Calculated properties

When orthorhombic ZrMo₃B₄ [Pmm2] is calculated with DFT-PBEsol, the ΔHf is -0.63 eV/atom.
We ran DFT-PBEsol on tetragonal InAu₂Al [P4/mmm] and found that its ΔHf is -0.13 eV/atom.
We ran DFT (r2SCAN) on triclinic Ru₃As₇P₅ [P1] and found that its highest Γ-point phonon frequency of the simulation cell is 427.3 cm⁻¹ and its ΔH_mix relative to RuP₄ (P1̄) and RuAs₄ (P1̄) is 32.28 meV per atom.
When hexagonal Nb₄ZnSiC₂ [P6̄m2] is calculated with DFT (r2SCAN), the calculated electronic band gap is 0.00 eV.
When Ni2AuPb [P4/mmm] is calculated with rSCAN, the average DOS within approximately ±0.2 eV of the Fermi level is 0.494 states/eV per atom and the ⟨vF⟩ is 4.446 10⁵ m/s.
When tetragonal VMo₅Al₂ [P4̄m2] is calculated with rev-vdW-DF2 (remark: doubtful: it includes the strain energy of another functional's geometry), the ΔHf is -0.22 eV/atom.
When tetragonal Cs₂KMoBrF₅ [I4mm] (-3% isotropic strain within the (001) plane) is calculated with hybrid DFT (HSE06), the cell length a is 6.503 angstrom, the unit cell dimension c is 11.72 angstrom, the crystal density is 3.859 g/cm³, the mean distance to the closest neighbouring atom is 2.361 angstrom, the shortest Cs–X distance (X in the first shell) is 2.984 angstrom and the longest center-to-vertex distance in the Cs coordination polyhedron is 2.984 angstrom.
We ran DFT-PBEsol on monoclinic Ta₆C₅ [C2/m] (-1% isotropic strain within the (001) plane) and found that its lowest ω_opt(Γ) (< 0 if imaginary) is 128.3 cm⁻¹.
We ran DFT (r2SCAN) on RuTi2 [I4/mmm] and found that its V/N is 15.2 Å^3/atom.
When tetragonal MoGeSi [P4/mmm] is calculated with DFT-PBEsol, the lowest ω_opt(Γ) (< 0 if imaginary) is 158.6 cm⁻¹, the ab-plane electron-phonon resistivity at 300 K is 32.10 μΩ·cm, the phonon contribution to the c-axis resistivity at 300 K is 17.59 μΩ·cm, the electron-phonon coupling parameter is 0.154 and the electronic MFP λe (T = 300 K) is 20.36 nm.
We ran hybrid DFT (HSE06) on orthorhombic K₂VI₃F [Immm] and found that its calculated electronic band gap is 2.81 eV.
We ran r2SCAN0 on monoclinic Cu₂HgGeSSe₃ [Cm] (external pressure of 2 GPa) and found that its calculated electronic band gap is 1.64 eV.
We ran DFT (r2SCAN) on monoclinic Cs₂KNa₃H₄F₂ [C2] and found that its hole effective mass mh* harmonically averaged over directions is 1.749 mₑ and its highest Γ-point phonon frequency of the simulation cell is 937.6 cm⁻¹.
We ran DFT-PBEsol on trigonal La₂N [P3̄m1] and found that its ρ × λ (directional average) is 16.32 10⁻¹⁶ Ω m², its basal-plane ρλ is 14.30 10⁻¹⁶ Ω m², its c-axis resistivity scaling figure of merit (ρ0λ) is 22.77 10⁻¹⁶ Ω m² and its Poisson's ratio (Voigt–Reuss–Hill average) is 0.375.
When Tl2LiIrCl6 [I4/m] is calculated with DFT (r2SCAN) (remark: doubtful), the average electron effective mass is 0.87 mₑ.
When Ac2SeSBr2 [P-4m2] is calculated with DFT (r2SCAN), the crystal density is 6.018 g/cm³, the mean distance to the closest neighbouring atom is 3.142 angstrom, the mean bond length at the S site for 4-fold coordination is 3.025 angstrom and the mean bond length at the Se site for 4-fold coordination is 3.025 angstrom.